Calculations on GaIrO4 in I4_1md, no. 109 with r²SCAN yield a compression modulus of 241 GPa.
With r2SCAN+rVV10, we obtain for La3IrSb in Pnma a bandgap calculated with spin–orbit coupling (SOC) of 0.00 eV.
With r²SCAN, we obtain for Hf2MnCo2Al5 in P4/mbm, no. 127 a 5d-projected local density of states at the Fermi level per eV per hafnium atom of 0.50, a 3d-projected local density of states at the Fermi level per eV per manganese atom of 1.02, a 3d-projected local density of states at the Fermi level per eV per cobalt atom of 0.53 and a 3p-projected local density of states at the Fermi level per eV per aluminum atom of 0.18.
With r²SCAN, we obtain for Nb6AuIn in Pm-3, no. 200 a cell volume per atom of 18.2 Å³/atom.
Calculations on Cu2AuGeSe4 in I-42m, no. 121 with r²SCAN yield a copper 3d occupation number per atom of 9.7, a DOS-weighted average of E − EF over occupied Cu 3d states of -2.18 eV, a gold 5d occupation number per atom of 9.6, a DOS-weighted average of E − EF over occupied Au 5d states of -3.58 eV, a germanium 4s occupation number per atom of 1.4 and a DOS-weighted average of E − EF over occupied Ge 4s states of -9.73 eV.
Calculations on Ba3SrCu in P2_1/m, no. 11 with r²SCAN yield a barium 5p occupation number per atom of 6.0, a DOS-weighted average of E − EF over occupied Ba 5p states of -14.57 eV, a copper 3d occupation number per atom of 9.9 and a DOS-weighted average of E − EF over occupied Cu 3d states of -2.78 eV.
With r²SCAN, we obtain for ScZrCu2Sn2 in P3m1, no. 156 an average Bader charge of Sc of 1.48 e, an average Bader charge of Zr of 1.34 e, an average Bader charge of Cu of -0.62 e and an average Bader charge of Sn of -0.79 e.
With r²SCAN, we obtain for Ba2PtInO6 in Fm-3m, no. 225 an average Bader charge of Ba of 1.59 e, an average Bader charge of Pt of 1.81 e, an average Bader charge of In of 2.04 e and an average Bader charge of O of -1.17 e.
Calculations on Sr2PdPuO6 in R-3 with r²SCAN yield an effective mass of electrons of 0.62 m0.
With r²SCAN, we obtain for MnFe2Co3 in P4/mmm, no. 123 a wavelength at the reflectance minimum of 460 nm and a reflectivity at the dip of 52 %.
Calculations on Ba4SbP2 in I-42d, no. 122 with r2SCAN+rVV10 yield a Sb magnetic moment of 0.14 μB and a P magnetic moment of 0.12 μB.
Calculations on BiZnF5 in C2/c, no. 15 with r²SCAN yield an E_hull of 137 meV per atom, a cohesive energy of 3.63 eV per atom, a mass per unit volume of 5.37 g/cm³ and a DFT+SOC formation energy of -2.379 eV per atom.